Simulation summary

1. ZnO (wurtzite), Ca content 8.33% of cation sites, (0001) film at -1% biaxial strain, one quasi-random Zn44Ca4O48 cell: DFT (LDA) (remark: the same calculation in r2SCAN+rVV10 missed its lab check) basal-plane high-frequency permittivity ε∞,11, 3 ∥ c 4.71, optical dielectric constant along the c-axis 4.82
2. wurtzite AlN with B on 4.17% of the cation sites, (0001) film at -3% biaxial strain, one quasi-random Al46B2N48 cell: DFT-r2SCAN (remark: the same calculation in r2SCAN+rVV10 missed its lab check) basal-plane high-frequency permittivity ε∞,11, 3 ∥ c 4.15, optical dielectric constant along the c-axis 4.42
3. ZnO (wurtzite), Be content 25% of cation sites, stress-free, one quasi-random Zn36Be12O48 cell: DFT-HSE06 (remark: the same calculation in r2SCAN+rVV10 missed its lab check) basal-plane high-frequency permittivity ε∞,11, 3 ∥ c 3.54, optical dielectric constant along the c-axis 3.61
4. wurtzite GaN with Mg on 8.33% of the cation sites and Ti on 8.33% of the cation sites, (0001) film at +2% biaxial strain, one quasi-random Ga40Mg4Ti4N48 cell: DFT-r2SCAN (remark: the same calculation in r2SCAN+rVV10 missed its lab check) basal-plane high-frequency permittivity ε∞,11, 3 ∥ c 5.74, optical dielectric constant along the c-axis 5.88
5. AlN (wurtzite), Y content 8.33% of cation sites, (0001) film at 0% biaxial strain, one quasi-random Al44Y4N48 cell: DFT (LDA) (remark: the same calculation in r2SCAN+rVV10 missed its lab check) basal-plane high-frequency permittivity ε∞,11, 3 ∥ c 4.76, optical dielectric constant along the c-axis 4.95
6. AlN (wurtzite), B content 16.7% of cation sites, (0001) film at +3% biaxial strain, one quasi-random Al40B8N48 cell: r2SCAN+rVV10 (remark: this method missed its lab check) basal-plane high-frequency permittivity ε∞,11, 3 ∥ c 4.46, optical dielectric constant along the c-axis 4.52
7. wurtzite AlN alloyed with In and Y at 12.5% and 12.5% of the cation sites, respectively, stress-free, one quasi-random Al36In6Y6N48 cell: r2SCAN+rVV10 (remark: this method missed its lab check) basal-plane high-frequency permittivity ε∞,11, 3 ∥ c 4.89, optical dielectric constant along the c-axis 5.07
8. Ge-substituted wurtzite AlN (cation-site fraction 12.5%) with compensating cation vacancies (cation-site fraction 4.17%), stress-free, one quasi-random Al40Ge6N48 cell: DFT-r2SCAN (remark: the same calculation in r2SCAN+rVV10 missed its lab check) basal-plane high-frequency permittivity ε∞,11, 3 ∥ c 4.33, optical dielectric constant along the c-axis 4.51
9. wurtzite AlN with Zn on 16.7% of the cation sites and Ti on 16.7% of the cation sites, (0001) film at +3% biaxial strain, one quasi-random Al32Zn8Ti8N48 cell: DFT-PBEsol (remark: the same calculation in r2SCAN+rVV10 missed its lab check) basal-plane high-frequency permittivity ε∞,11, 3 ∥ c 5.88, optical dielectric constant along the c-axis 6.32
10. GaN (wurtzite), La content 25% of cation sites, stress-free, one quasi-random Ga36La12N48 cell: DFT-r2SCAN (remark: the same calculation in r2SCAN+rVV10 missed its lab check) basal-plane high-frequency permittivity ε∞,11, 3 ∥ c 6.52, optical dielectric constant along the c-axis 6.55
11. wurtzite Al0.75Sc0.25N with B on 8.33% of the cation sites, stress-free, one quasi-random Al32Sc12B4N48 cell: DFT (LDA) (remark: the same calculation in r2SCAN+rVV10 missed its lab check) basal-plane high-frequency permittivity ε∞,11, 3 ∥ c 5.30, optical dielectric constant along the c-axis 5.52
12. AlN (wurtzite), Gd content 16.7% of cation sites, stress-free, one quasi-random Al40Gd8N48 cell: DFT-HSE06 (remark: the same calculation in r2SCAN+rVV10 missed its lab check) basal-plane high-frequency permittivity ε∞,11, 3 ∥ c 4.68, optical dielectric constant along the c-axis 4.80
13. wurtzite AlN alloyed with Zn and Si at 8.33% and 8.33% of the cation sites, respectively, stress-free, one quasi-random Al40Zn4Si4N48 cell: DFT (LDA) (remark: the same calculation in r2SCAN+rVV10 missed its lab check) basal-plane high-frequency permittivity ε∞,11, 3 ∥ c 4.60, optical dielectric constant along the c-axis 4.85
14. anion-substituted WZ Zn0.67Mg0.33O ([Se] = 2.08% of anions), stress-free, one quasi-random Zn32Mg16O47Se cell: r2SCAN+rVV10 (remark: this method missed its lab check) basal-plane high-frequency permittivity ε∞,11, 3 ∥ c 3.75, optical dielectric constant along the c-axis 3.82
15. O-doped wurtzite AlN with O on 6.25% of anion sites and charge-compensating vacancies on 2.08% of cation sites, stress-free, Al47N45O3 cell: DFT-HSE06 (remark: the same calculation in r2SCAN+rVV10 missed its lab check) basal-plane high-frequency permittivity ε∞,11, 3 ∥ c 4.02, optical dielectric constant along the c-axis 4.19
16. wurtzite AlN alloyed with Mg and Hf at 8.33% and 8.33% of the cation sites, respectively, (0001) film at +3% biaxial strain, one quasi-random Al40Mg4Hf4N48 cell: DFT (LDA) (remark: the same calculation in r2SCAN+rVV10 missed its lab check) basal-plane high-frequency permittivity ε∞,11, 3 ∥ c 4.87, optical dielectric constant along the c-axis 5.17
17. Al0.83Sc0.17N (wurtzite), Gd content 12.5% of cation sites, stress-free, one quasi-random Al34Sc8Gd6N48 cell: DFT-r2SCAN (remark: the same calculation in r2SCAN+rVV10 missed its lab check) basal-plane high-frequency permittivity ε∞,11, 3 ∥ c 5.03, optical dielectric constant along the c-axis 5.23
18. Al0.75Sc0.25N (wurtzite), B content 8.33% of cation sites, (0001) film at 0% biaxial strain, one quasi-random Al32Sc12B4N48 cell: DFT (LDA) (remark: the same calculation in r2SCAN+rVV10 missed its lab check) basal-plane high-frequency permittivity ε∞,11, 3 ∥ c 5.30, optical dielectric constant along the c-axis 5.52
19. wurtzite AlN alloyed with Mg and Ti at 8.33% and 8.33% of the cation sites, respectively, (0001) film at 0% biaxial strain, one quasi-random Al40Mg4Ti4N48 cell: DFT (LDA) (remark: the same calculation in r2SCAN+rVV10 missed its lab check) basal-plane high-frequency permittivity ε∞,11, 3 ∥ c 4.91, optical dielectric constant along the c-axis 5.29
20. In-substituted wurtzite AlN (16.7% of all cation sites) with substitution limited to every second c-plane cation layer, stress-free, Al40In8N48 cell: DFT-PBEsol (remark: the same calculation in r2SCAN+rVV10 missed its lab check) basal-plane high-frequency permittivity ε∞,11, 3 ∥ c 4.98, optical dielectric constant along the c-axis 5.24
21. wurtzite AlN with B on 8.33% of the cation sites, with the dopants filling whole columns along c, stress-free, Al44B4N48 cell: r2SCAN+rVV10 (remark: this method missed its lab check) basal-plane high-frequency permittivity ε∞,11, 3 ∥ c 4.26, optical dielectric constant along the c-axis 4.45
22. wurtzite Al0.75Sc0.25N alloyed with Zn and Si at 2.08% and 2.08% of the cation sites, respectively, stress-free, one quasi-random Al34Sc12SiZnN48 cell: DFT-HSE06 (remark: the same calculation in r2SCAN+rVV10 missed its lab check) basal-plane high-frequency permittivity ε∞,11, 3 ∥ c 4.63, optical dielectric constant along the c-axis 4.83
23. Al0.67Sc0.33N (wurtzite), Ga content 16.7% of cation sites, (0001) film at -2% biaxial strain, one quasi-random Al24Sc16Ga8N48 cell: DFT (LDA) (remark: the same calculation in r2SCAN+rVV10 missed its lab check) basal-plane high-frequency permittivity ε∞,11, 3 ∥ c 5.52, optical dielectric constant along the c-axis 5.77
24. wurtzite Al0.75Sc0.25N with Mg on 2.08% of the cation sites and Si on 2.08% of the cation sites, stress-free, one quasi-random Al34Sc12SiMgN48 cell: DFT-HSE06 (remark: the same calculation in r2SCAN+rVV10 missed its lab check) basal-plane high-frequency permittivity ε∞,11, 3 ∥ c 4.60, optical dielectric constant along the c-axis 4.80